Computed values

Ca6PtAg5 (Cmmm) by r2SCAN => reflectivity at 450 nm 47 %, reflectivity at 550 nm 67 %, reflectivity at 633 nm 70 %, reflectivity at 650 nm 70 %
hexagonal Y3Mg3Ag2 (No. 189) by r2SCAN => Im ε_inter at ħω = 3 eV 7.6, Im ε_inter at ħω = 5 eV 4.7
tetragonal Au2Zn2Sb (No. 139) by r2SCAN => Au 5d electron count per atom (filled states) 9.7, DOS-weighted average of E − E_F over occupied Au 5d states -5.02 eV, Zn 3d electron count per atom (filled states) 10, DOS-weighted average of E − E_F over occupied Zn 3d states -7.65 eV, Sb 5s electron count per atom (filled states) 1.9, DOS-weighted average of E − E_F over occupied Sb 5s states -9.11 eV
tetragonal YZr4Ir5 (No. 123) by r2SCAN => density of states at the Fermi level 0.72 per eV per atom
BiIrS (P213) by r2SCAN => heat of formation -0.34 eV/atom
alpha-Mg2V2O7 by r2SCAN => ⟨V_Bader⟩(Mg) 4.7 Å3, ⟨V_Bader⟩(V) 7.5 Å3, ⟨V_Bader⟩(O) 14.9 Å3
Am4O4S3 (Amm2) by HSE06 => calculated minimum vertical gap between the valence and conduction bands 1.71 eV
triclinic CoMn5(PO4)6 (No. 1) by r²SCAN+U => Pugh ratio (K/G) 3.02, v_l 7.55 km/s, transverse acoustic velocity 3.62 km/s, mean sound velocity v_m 4.07 km/s, Debye temperature θ_D 530 K, amorphous limit of the lattice thermal conductivity 1.6 W/(m K)